At the WC level, YBiAlGaO6 (R3, rhombohedral) (remark: doubtful: it includes the strain energy of another functional's geometry) shows a mixing enthalpy with respect to R3 Bi2AlGaO6 and R3 Y2AlGaO6 of 10.52 meV/atom.